diamond-cubic germanium, substitutional tantalum (Ta_Ge), at the measured lattice, charge -1, spin 1, about Td symmetry, nucleus: Ge with 4 Ge at 2.44 to 2.45 Å, 4.03 Å from the atom with the most spin, mean of 12 alike by PBEsol on HSE06 geometries (remark: the isotropic part lacks core polarization) → isotropic hyperfine coupling A_iso of the ⁷³Ge nucleus -12.9 MHz, ⁷³Ge dipolar hyperfine constant T (A∥ = a_iso + 2T) -0.27 MHz
gaseous Mg(OH)(hfac), name: (hexafluoroacetylacetonato)(hydroxo)magnesium by binary-encounter-Bethe (BEB) theory on G0W0 levels//ωB97X-D3(BJ) (remark: this method missed its lab check) → maximum total electron ionization cross section σ_max 21.9 Å²
amorphous Ga-Zn-O with Ga:Zn = 1:5, Ga atom (bonded to 4 O; 3.58 Å from the defect) at interstitial H (charge -1; as a hydroxyl; nearest metals Ga at 2.2 Å, Ga at 2.5 Å, Zn at 2.6 Å, Zn at 2.6 Å and Zn at 2.9 Å) by HSE06 on r2SCAN geometries (remark: such values missed their lab check; a learned potential made the glass; it may ionize in a larger cell; metals trap two of the electrons, and in HSE06 such forms are almost never as stable as charge +1) → ⁷¹Ga quadrupole coupling constant (C_Q) -17.0 MHz
aqueous oxidation of the Si-P bond of Si(OH)3-PH2 (a cluster model of phosphorus-doped silicon) by H2O2, 3 further explicit waters, etchant at 1 mol/L, an alternative to the lowest path found, multistep oxidation by PBE0-D3(BJ)/SMD//B3LYP-D4 (remark: this method missed its lab check) → ΔG‡(25 °C, largest rise from reactants or any earlier minimum) 91.3 kJ/mol
the reaction Ta(CH3)2(NH)Cl2* → Ta(CH3)2Cl2* + NH* on N-terminated ε-TaN(10-11) by r2SCAN+rVV10//rev-vdW-DF2 (remark: this method puts whole depositions too far uphill) → ΔE of reaction with adsorbates at infinite separation -0.47 eV
gaseous AlMe3(PH3), name: trimethyl(phosphine)aluminium by G0W0@ωB97X-D3(BJ)//ωB97X-D3(BJ) (remark: not checked against measurements) → binding energy of the occupied level numbered 8 from the HOMO, degenerate sets counted once 22.2 eV
Si0.5Ge0.5(100)-(2×1), with one H on each dimer atom, C atom (in CH3; bonded to 3 H, and to Si of the surface) of reacted ZnMe2 (split into CH3Zn (on Ge) and CH3 (on Si)), coverage 0.82 per nm² by r2SCAN on r2SCAN+rVV10 geometries (remark: one random arrangement of the alloy; other products may be lower) → initial-state Bader charge of C (no core hole) -0.70 e, C Bader charge (core-hole state, incl. hole charge) -1.41 e, change in adsorbate Bader electron population from the ground state to the core-hole state (overestimates electron transfer) 0.30
Al(C2H5)Br2* on Al-terminated D0₂₃ (tI16) ZrAl3(110) by rev-vdW-DF2 → shortest Al-Zr distance (adsorbate Al, surface Zr) 2.92 Å, shortest adsorbate-surface Al-Al bond length 2.94 Å, shortest Br-Al distance (adsorbate Br, surface Al) 2.47 Å, longest Al-Br bond length in the adsorbate 2.68 Å, Al–C bond distance in the adsorbate 1.99 Å, r(C–C) within the adsorbate 1.53 Å